Compound	Space group	Case	Functional	Remark	Result
PtCoO2 delafossite	-	-	PBEsol	doubtful: two programs disagree under PBEsol	avg. Fermi velocity vF 6.626 10⁵ m/s
In2Al2Se3Te3	Pm	-	PBE+D3(BJ)	-	electronic DOS in a window of about ±0.2 eV centered on the Fermi energy 0.094 states/eV per atom
AlH3	R-3c	(11-20) surface, 11.2 Å film	PBE+D3	-	electron affinity (EA) 4.86 eV
LiAg2(001) slab	P2/m	6.7 Å film	PBE+D3	-	surface energy 1.26 J/m2
NiPd3Ge2Si2	Pm	-	PBEsol	-	volume per atom 14.6 Å³ per atom
GeSiO4(001) slab	P21/c	4.7 Å film	HSE06@PBE	-	ionization potential 9.59 eV
ScAlO3	R32	-	PBEsol	-	c13 128.9 GPa; c33 318.5 GPa; c44 103.1 GPa
CdTe	-	(110) film, about 9 Å thick	LDA	-	ionization potential 5.42 eV